{"formula": "IrCoAgAl", "sg": "F-43m, #216", "xc": "WC", "density of states within about 0.2 eV of the Fermi level [states/eV per atom]": 1.050, "mean Fermi velocity [10⁵ m/s]": 2.679, "spin polarisation near the Fermi level [%]": -70.99, "largest spin moment on one atom [μB]": 1.210}
{"formula": "NiPbC", "sg": "F-43m", "xc": "GGA-PBEsol", "remark": "without LO-TO splitting", "top optical phonon [cm-1]": 212}